Calculated properties

| formula | space group | system | theory | calculated E_g [eV] |
|---|---|---|---|---|
| Pb2CuTeO6 | I4/m, No. 87 | +2% equibiaxial strain in (001), other strain components zero | PBE+U | 1.08 |